Computed values

compound; space group; case; theory; remark; result
Ru2Al3; I4/mmm; free-standing 0.66 nm thick (101) film, 11 atomic layers, both faces Al-terminated and cut 0.58 Å above the next Al layer; RPBE on rescaled r²SCAN geometries; not checked against measurements; "energy per atom relative to the bulk crystal at 0 K (excess atoms referenced to Al metal) 0.396 eV per atom; excess energy normalised by nominal surface area (T = 0 K, extra atoms referred to aluminum metal) 1.52 J/m2"
trigonal Cu2Al3 intermetallic; P-3m1, no. 164; free-standing (0001) nanofilm (thickness 2 nm), 20 atomic layers, both faces Al-terminated and cut 0.95 Å above the next Cu layer; PBEsol on rescaled r²SCAN geometries; "not checked against measurements; run without spin, though it may be magnetic"; "energy per atom relative to the bulk crystal at 0 K 0.120 eV per atom; excess energy normalized by the nominal surface area at 0 K 1.32 J/m2"
hexagonal vanadium disilicide; P6222, no. 180; free-standing (10-10) nanofilm (thickness 1.13 nm), 17 atomic layers, both faces Si-terminated and cut 0.64 Å above the next Si layer; RPBE on rescaled r²SCAN geometries; not checked against measurements; "per-atom excess energy E_exc vs. bulk (0 K, extra atoms vs. diamond Si) 0.252 eV per atom; excess energy normalized by nominal surface area (T = 0 K, extra atoms referred to diamond-phase Si) 1.79 J/m2"
cubic ScAl intermetallic; Pm-3m, no. 221; free-standing (100) nanofilm (thickness 1.86 nm), 11 atomic layers, both faces Al-terminated; RPBE on rescaled r²SCAN geometries; not checked against measurements; "energy per atom relative to the bulk crystal at 0 K (excess atoms referenced to Al metal) 0.137 eV per atom; excess energy normalised by nominal surface area (T = 0 K, extra atoms referred to aluminum metal) 1.04 J/m2"
orthorhombic titanium disilicide; Cmcm, no. 63; free-standing (010) nanofilm (thickness 4.28 nm), 31 atomic layers, both faces Si-terminated and cut 1.99 Å above the next Ti layer; RPBE on rescaled r²SCAN geometries; not checked against measurements; "per-atom excess energy E_exc vs. bulk (0 K, extra atoms vs. diamond Si) 0.066 eV per atom; excess energy normalized by nominal surface area (T = 0 K, extra atoms referred to diamond-phase Si) 1.56 J/m2"
NbSi2; P6222; free-standing 0.79 nm thick (10-10) film, 11 atomic layers, both faces Si-terminated and cut 0.66 Å above the next Si layer; r2SCAN; not checked against measurements; "per-atom excess energy E_exc vs. bulk (0 K, extra atoms vs. diamond Si) 0.458 eV per atom; excess energy normalized by nominal surface area (T = 0 K, extra atoms referred to diamond-phase Si) 1.97 J/m2"
HfSi2; Cmcm; free-standing 0.47 nm thick (110) film, 8 atomic layers, both faces Si-terminated and cut 0.38 Å above the next Si layer; RPBE on rescaled r²SCAN geometries; not checked against measurements; "per-atom excess energy E_exc vs. bulk (0 K, extra atoms vs. diamond Si) 0.608 eV per atom; excess energy normalized by nominal surface area (T = 0 K, extra atoms referred to diamond-phase Si) 1.40 J/m2"
Ni2Al3; P-3m1; free-standing 2.84 nm thick (10-10) film, 25 atomic layers, both faces Al-terminated; r2SCAN; not checked against measurements; "energy per atom relative to the bulk crystal at 0 K (excess atoms referenced to Al metal) 0.094 eV per atom; excess energy normalised by nominal surface area (T = 0 K, extra atoms referred to aluminum metal) 1.59 J/m2"
Ir; Fm-3m; free-standing 2.04 nm diameter [100] nanowire, 88 atoms per repeat; r2SCAN; not checked against measurements; "energy per atom relative to the bulk crystal at 0 K 0.577 eV per atom; excess energy normalized by the nominal surface area at 0 K 3.30 J/m2"
orthorhombic Ru2Si (ruthenium silicide); Pnma, no. 62; freestanding [010]-oriented nanowire, 0.79 nm in diameter,, 15 atoms per repeat, as Ru10Si5; r2SCAN; "not checked against measurements; magnetic here, unlike the bulk, perhaps spuriously"; "energy per atom relative to the bulk crystal at 0 K 1.150 eV per atom; excess energy normalized by the nominal surface area at 0 K 2.79 J/m2"
ZrSi2; Cmcm; free-standing 0.42 nm diameter [100] nanowire, 3 atoms per repeat, as ZrSi2; RPBE on rescaled r²SCAN geometries; not checked against measurements; "energy per atom relative to the bulk crystal at 0 K 1.954 eV per atom; excess energy normalized by the nominal surface area at 0 K 1.92 J/m2"
tetragonal tungsten disilicide; I4/mmm, no. 139; free-standing (110) nanofilm (thickness 4.09 nm), 18 atomic layers; r2SCAN; not checked against measurements; "energy per atom relative to the bulk crystal at 0 K 0.100 eV per atom; excess energy normalized by the nominal surface area at 0 K 2.43 J/m2"
HfN; Fm-3m; free-standing 1.69 nm thick (111) film, 13 atomic layers, both faces Hf-terminated; r2SCAN; "not checked against measurements; magnetic here, unlike the bulk, perhaps spuriously"; "energy per atom relative to the bulk crystal at 0 K (excess atoms referenced to Hf metal) 0.170 eV per atom; excess energy normalised by nominal surface area (T = 0 K, extra atoms referred to hafnium metal) 2.02 J/m2"
PtAl2; Fm-3m; free-standing 1.67 nm thick (100) film, 11 atomic layers, both faces Al-terminated; r2SCAN; not checked against measurements; "energy per atom relative to the bulk crystal at 0 K (excess atoms referenced to Al metal) 0.179 eV per atom; excess energy normalised by nominal surface area (T = 0 K, extra atoms referred to aluminum metal) 1.40 J/m2"